Calculated properties

C₁₀H₁₄O₃S₂ in P2₁ was studied in r2SCAN+rVV10, where its band gap pressure coefficient equals -105 meV/GPa, its theoretical band gap volume deformation potential equals 1.31 eV, its theoretical logarithmic volume derivative of the minimum direct bandgap equals 0.48 eV and its hydrostatic bulk modulus equals 12.4 GPa.